Calculated properties

niobium metal (space group No. 229), fluorine interstitial at an edge dislocation with Burgers vector b = 1/2⟨111⟩, Burgers vector b = 1/2⟨111⟩, ξ = ⟨112⟩, glide on (110), linear defect density of 1 per 8.0 Å by PBEsol → bulk value of the shortest F bond length 2.07 Å, q_Löwdin(F), bulk -0.32 e
bare Cu(111), bis(ethylcyclopentadienyl)ruthenium adsorbed on a full inhibitor layer of benzotriazole (bound by benzotriazole → C6H4N3* + ½ H2; 4.7 per nm²), less one molecule per cell,, 1.48 nm² cell by r2SCAN+rVV10 (remark: not checked against measurements) → molecular adsorption energy, E(surface + molecule) − E(surface) − E(molecule) -0.69 eV